DFT results

formula; case; functional; remark; harmonic wavenumber [cm-1]
α-cristobalite SiO₂(101) surface with 4.9 single silanol groups per nm²; "band of the Mo-Cl stretch of Cl bonded to Mo (mixed with the Mo-S stretch of SH bonded to Mo; one mode per cell) at the reacting site after the step O-MoOCl3* + H2S → O-MoOCl2(SH)* + HCl (earlier: MoOCl4 binds at O-H and loses Cl as HCl), cell area 1.6 nm²"; PBEsol; "such values missed their lab check in r2SCAN+rVV10; the product may have lower forms; less sure, as it couples to atoms that were held"; 375